Computed values

With DFT (r2SCAN), we obtain for Nb5W5Mo2 (C2/m, monoclinic) a worst-axis ρ0λ of 10.2 ×10⁻¹⁶ Ω m².
Calculations on La5Ag4Au (P4/mmm, tetragonal) with DFT (r2SCAN) yield a worst-axis ρ0λ of 15.3 ×10⁻¹⁶ Ω m².